hexagonal Nb5Si3, W_Si defect, 1-in-12 replacement by r2SCAN -> a-axis length 7.560 Å, c-axis length 5.272 Å, average distance from the dopant site to its 11 nearest neighbors 2.788 Å, ΔV_atom/V_atom 1.220 %